Simulation summary

We ran r2SCAN + transition-state theory with r2SCAN vibrations on the Al vacancy on Al-terminated L12 Al3Lu(110) (most stable termination, unreconstructed) (remark: this method missed its lab check on pure metals' adatoms; this ideal face wouldn't be stable in equilibrium) and found that its log10 of the defect's own diffusion coefficient in cm²/s at 300 °C (along [001]) is -7.5, its log10 of the surface mass-transport diffusivity δD in cm³/s at 100 °C (along [001], stoichiometric crystal) is -22.6, its log10 of the surface mass-transport diffusivity δD in cm³/s at 300 °C (along [001], stoichiometric crystal) is -18.0 and its log10 of the surface mass-transport diffusivity δD in cm³/s at 400 °C (along [001], stoichiometric crystal) is -16.8. When the reaction O-ZnEt* + H2O → O-Zn(OH)* + C2H6 (co-reactant's ligand exchange; following O-H* + ZnEt2 → O-ZnEt* + C2H6; the grafted Zn is bonded to one O and two OH of the surface) on OH-terminated β-Ga₂O₃(010) with 5.8 terminal OH/nm² plus 5.8 bridging OH/nm² (periodic surface cell, 1.37 nm²) is calculated with transition-state theory on HSE06-D3(BJ)//r2SCAN+rVV10 (remark: r2SCAN+rVV10 missed its lab check on barriers; the barrier may be largely the molecule's release from another site), the log10 of the rate constant of crossing the barrier in s⁻¹ (from the adsorbed state, 300 °C) is 8.3 and the log10 of the rate constant of crossing the barrier in s⁻¹ (from the adsorbed state, 400 °C) is 8.9. When the step Al(acac)Cl₂_ad → Al(acac)Cl_ad + Cl_ad on the Al/Ni-terminated NiAl(110) slab (acac: acetylacetonate) is calculated with harmonic transition-state theory on optB88-vdW//rev-vdW-DF2 (remark: the same calculation in rev-vdW-DF2 missed its lab check on barriers), the log10 of the forward rate constant in s⁻¹ (200 °C) is 12.8, the log10 of the forward rate constant in s⁻¹ (300 °C) is 12.8, the log10 of the forward rate constant in s⁻¹ (400 °C) is 12.8, the log10 of the backward rate constant in s⁻¹ (300 °C, per site at unit coverages) is 11.7 and the log10 of the reaction probability per collision from the gas (300 °C) is 0.0. We ran a collision-limit estimate on PBE0-D3(BJ) on the gas-phase reaction TaF4(NMe2) → TaF4 + NMe2 (remark: not checked against measurements) and found that its log10 of an upper bound on the high-pressure rate constant in s⁻¹ (200 °C) is -18.4, its log10 of an upper bound on the high-pressure rate constant in s⁻¹ (300 °C) is -11.8 and its log10 of an upper bound on the high-pressure rate constant in s⁻¹ (400 °C) is -7.2. When the Mg–Hf complex (Mg_Si–Hf_Si) in beta-Si₃N₄ (space group P6₃/m, hexagonal) (charge -2, C1 but nearly Cs symmetry, local vibrational mode: the 4th highest of 4, mostly of atoms other than the defect's Mg, in a phonon gap) is calculated with DFT (r2SCAN) (remark: its lab check passed, but had no case like this; may lie within the host's longitudinal optical band), the isotope shift of the harmonic wavenumber (²⁶Mg in place of ²⁴Mg at the defect's Mg) is -1.4 cm-1 and the isotope shift of the harmonic wavenumber (¹⁵N in place of ¹⁴N at an N 1.93 Å from the defect's Mg) is -16.6 cm-1. We ran RPBE//r2SCAN+rVV10 on the etch step Cl2(g) → Cl (on a further Si) + Cl (on its neighbour Si), with the surface's Si-Si and Si-Si and Si-H parted (the first reaction of Cl2 near the Si-Si back bond of (*Si)3SiH) on Si(111), with one H on each top Si atom (1.15 nm² cell) (remark: r2SCAN+rVV10 missed its lab check on barriers; another bond may react more easily) and found that its activation barrier (from the adsorbed state) is 0.62 eV, its transition-state energy (relative to the separated reactants) is 0.76 eV, its reverse barrier is 1.16 eV and its overall barrier (largest rise from any state to a later one) is 0.76 eV. We ran HISS + transition-state theory with a kT/h prefactor on a Si dangling bond with mixed back-bonding (two O, one Si) near SiO₂-covered Si(110) (1.4 Å into the amorphous SiO2 from interface 1, total charge -1, reaction: Si-H + H in a bond of the channel → bare Si + H2) (remark: one path at one site in one model; the bonds that change differ from those named; the products have a lower arrangement; the same calculation in HSE06 missed its lab check) and found that its log10 of the zero-point-corrected reverse rate per second (at 125 °C) is 5.4 and its log10 of the zero-point-corrected reverse rate per second (at 400 °C) is 8.7. We ran DFT (r2SCAN) on a La atom occupying a Ge lattice site (La_Ge) in alpha-quartz GeO₂ (remark: this charge state isn't settled) and found that its distance from the La atom to its nearest neighbour, O (charge -1) is 2.24 Å and its displacement of the La atom from the lattice site (charge -1) is 0.34 Å.